DFT results

Zn3Mg3Se5Te [#156] by GGA-PBEsol -> effective mass of electrons 0.12 m0
Hf3Se2S3Te [#1] by MN12-L (remark: doubtful) -> effective mass of electrons 0.54 m0
CaSn2Te3 [#164] by r²SCAN -> effective mass of electrons 0.19 m0
MgSnF6 (magnesium hexafluorostannate) [#12] by AK13 -> effective mass of electrons 1.10 m0
Li2CaSnTe2Se2 [#42] by TM -> effective mass of electrons 1.28 m0
SnPb3SeTe3 [#160] by LDA (remark: doubtful: the gap is so narrow that the bands may be inverted) -> effective mass of electrons 0.10 m0
ordered Mg0.5Cd0.5S0.5Se0.5 [#186] by BEEF-vdW -> effective mass of electrons 0.16 m0
NaBaSrO6I [R3] by r²SCAN -> effective mass of electrons 0.59 m0
Cu2GaBS4 [#121] by LDA (remark: doubtful) -> effective mass of electrons 0.22 m0
PbCu2O2 [#141] by TM -> effective mass of electrons 0.33 m0
SrCdOSe [#186] by MS1 -> effective mass of electrons 0.21 m0
Al7As3Sb4 [#160] by GGA-PBEsol -> effective mass of electrons 0.14 m0
CdHgZn4S4Se2 [#8] by GLLB-SC -> effective mass of electrons 0.14 m0
Cs2MgI4 [#139] by vdW-DF-C09 -> effective mass of electrons 0.44 m0
Al3PAsSb [#8] by GGA-PBEsol -> effective mass of electrons 0.32 m0
BaSrHgAs2 [Cmc21] by MS-B86bl -> effective mass of electrons 0.11 m0
YBiO2S [P3m1] by TASK -> effective mass of electrons 0.63 m0
HfSnGe2O8 [#10] by GGA-PBEsol -> effective mass of electrons 0.26 m0
Ca2MgSe3 [#164] by WC -> effective mass of electrons 0.41 m0
BeZnSn2As4 [I-42m] by r²SCAN -> effective mass of electrons 0.13 m0
ordered KLiSe0.5Te0.5 [#99] by HSE06 -> effective mass of electrons 0.28 m0
ZrGe2O6 [#162] by mTASK (remark: doubtful) -> effective mass of electrons 0.93 m0
BeZn4Se5 [#82] by r²SCAN -> effective mass of electrons 0.15 m0
CaAlSiN3 [P21] by GGA-PBEsol -> effective mass of electrons 1.05 m0
SrCO3 [R3m] by GGA-PBEsol -> effective mass of electrons 0.82 m0
BiSbO4 (bismuth antimonate) [#1] by r²SCAN -> effective mass of electrons 0.99 m0
Pb2CdS2Se [#156] by HSE12 (remark: doubtful) -> effective mass of electrons 0.19 m0
Li2Ag2TiS4 [#21] by GGA-PBEsol -> effective mass of electrons 1.36 m0
YSc2Ga2N5 [I4/mmm] by r²SCAN (remark: doubtful) -> effective mass of electrons 0.34 m0
Ag2CdSiSe2S2 [Pc] by r²SCAN -> effective mass of electrons 0.17 m0
In3PAsSb [C2221] by r²SCAN (remark: doubtful: the gap is so narrow that the bands may be inverted) -> effective mass of electrons 0.02 m0
Sr4ZnO5 [#79] by r²SCAN -> effective mass of electrons 0.40 m0